We ran HSE12s on Eu2CdBi2 (Cmc21) (remark: doubtful: it relaxed to a cell whose proportions differ from the given one's by over 8%) and found that its net magnetic moment μ is 2.80 Bohr magnetons per atom.
We ran r2SCAN+rVV10 on Ba2BiO6Os (R-3) (at 3 GPa) (remark: not the ground state) and found that its net magnetic moment μ is 0.30 Bohr magnetons per atom.
We ran r2SCAN+D3(BJ) on MoSi5Sn6 (P3m1) and found that its net magnetic moment μ is 0.17 Bohr magnetons per atom.
When MnNiRhSc (Pmmm) is calculated with PBEsol, the net magnetic moment μ is 1.10 Bohr magnetons per atom.
We ran mBEEF on CoNi5 (P4/mmm) (-1.6% uniaxial strain along [110]) and found that its net magnetic moment μ is 0.92 Bohr magnetons per atom.
We ran r2SCAN+rVV10 on Co2NNiZn (P4/mmm) and found that its net magnetic moment μ is 0.62 Bohr magnetons per atom.
When Co3MnRh2Ti6 (I4mm) is calculated with PBEsol, the net magnetic moment μ is 0.15 Bohr magnetons per atom.
When Fe2GeMn4Si5 (Imm2) is calculated with PBEsol, the net magnetic moment μ is 0.79 Bohr magnetons per atom.